DFT results

- holmium digallide (Fd-3m): MACE-MPA-0 (machine-learned potential) formation enthalpy -0.56 eV atom⁻¹
- PbNb5 (Cmmm): HSE06 formation enthalpy -0.01 eV atom⁻¹
- Ru7Ge4 (Imm2): PBEsol formation enthalpy -0.06 eV atom⁻¹
- Zn3HgTe4 (I-42m): vdW-DF3-opt1 formation enthalpy -0.35 eV atom⁻¹
- AgMoCl6 (R-3): AM05 (remark: doubtful: it includes the strain energy of another functional's geometry) formation enthalpy -0.89 eV atom⁻¹
- Nb5P (Cmmm): r2SCAN formation enthalpy -0.28 eV atom⁻¹
- Sn2CdPb2S5 (R3m): WC (remark: doubtful: it includes the strain energy of another functional's geometry) formation enthalpy -0.64 eV atom⁻¹
- Sn2PtCu4Ag (Pmm2): PET-OMat-S (machine-learned potential) formation enthalpy -0.07 eV atom⁻¹
- InB2NAsP (Pm): PBEsol formation enthalpy -0.17 eV atom⁻¹
- HgCuAgGeTe4 (Ama2): r2SCAN formation enthalpy -0.08 eV atom⁻¹
- PbFeCu (P4/nmm): SCAN+rVV10 (remark: doubtful: it includes the strain energy of another functional's geometry) formation enthalpy 0.23 eV atom⁻¹
- Al4CuIr3 (I4/mmm), ordered, space group I4/mmm, 50% unlike pairs: SevenNet-l3i5 (machine-learned potential) formation enthalpy -0.80 eV atom⁻¹
- MoCr2WTi2 (C2/m): OFR2 formation enthalpy -0.01 eV atom⁻¹
- ScRuC2 (P4/nmm): r2SCAN formation enthalpy -0.20 eV atom⁻¹
- In2KTlO2 (Cm): MS-PBEl (remark: doubtful: it includes the strain energy of another functional's geometry) formation enthalpy -0.83 eV atom⁻¹
- Co2CrB4 (Immm): r2SCAN formation enthalpy -0.31 eV atom⁻¹